DFT results

r2SCAN run on amorphous In-Ga-Zn oxide (In:Ga:Zn = 5:1:6), In atom (neighbours O at 2.12, 2.15, 2.15, 2.18 and 2.34 Å; nearest metal Zn at 2.99 Å), defect-free, quenched sample 6 (remark: not checked against measurements; a learned potential made the glass) finished: In 1s XPS binding energy shift (initial-state approximation) referenced to the mean of all In sites in the defect-free film = 0.01 eV